Calculated properties

crystal & symmetry & functional & density [g/cm³] & energy above competing phases [meV/atom] & cohesive energy [eV/atom] \\
\hline
Sr18PdTi6Ge2O36 & Fmmm, No. 69 & DFT-r2SCAN & 5.26 & 21 & 5.82 \\